Simulation summary

- CrV₂Ti₃C₆ (space group C2/m), point defect Hf_Ti (site 1 of 2), 1/6 substitution: PBEsol+DMFT largest lasting moment of a d shell in the paramagnet 0.551 μB, largest instantaneous moment of a d shell 1.969 μB